Simulation summary

Formula	Space group	System	Theory	Remark	Result
bixbyite In2O3	-	Si substituting for In next to Ge substituting for In, charge +2, C1 symmetry, local vibrational mode: the 4th highest of 5 found about its light atoms, mainly a stretch of O-Si	r2SCAN meta-GGA	-	fraction of the mode's kinetic energy on an O atom 1.70 Å from the defect's Si (larger fraction of 2 such atoms) 0.27; fractional contribution to the mode's kinetic energy from the smaller contributor of 2 oxygen atoms 1.70 Å from the defect's silicon 0.15; mode kinetic energy fraction on the larger contributor of 2 nearby O atoms 0.14; proportion of the vibrational mode's kinetic energy localised on the silicon of the defect 0.13; mode kinetic energy fraction on the smaller contributor of 2 nearby O atoms 0.13; modal KE fraction (O neighbour, 1.69 Å from defect Si) 0.03
Mg3CdTe4	P-43m, #215	Sb substituting for Te, an ordered alloy	r2SCAN+rVV10 with HSE06 band edges	spin-orbit coupling matters here, and is left out; the host's gap may be too narrow; this method missed its lab check	ε(0/−) − E_v 0.99 eV; E_c − ε(0/−) 1.76 eV